DFT results

According to PBEsol on HSE06 geometries, Fᵢ-Sn(Ga) in wurtzite gallium nitride in P6₃mc, no. 186 (charge +1, spin 1/2, about C1 symmetry, nucleus: Ga with 4 N at 1.92 to 1.97 Å, 1.94 Å from the atom with the most spin) has a ⁶⁹Ga quadrupole coupling constant of -15.3 MHz and a local spin population from Voronoi analysis of -0.004 electrons. According to DD-PBE0 on HSE06 geometries, S(O)-C(O) in β-gallium(III) oxide (charge +1, spin 1/2, on the O site with 3 Ga at a mean 1.91 Å and the O site with 3 Ga at a mean 1.91 Å, about C1 symmetry, nucleus: Ga with 3 O at 1.82 to 1.88 Å and 1 C at 1.94 Å, 1.94 Å from the atom with the most spin) (remark: this charge is never the stable one) has a ⁶⁹Ga quadrupole coupling constant of -31.5 MHz and a local spin population from Voronoi analysis of 0.009 electrons.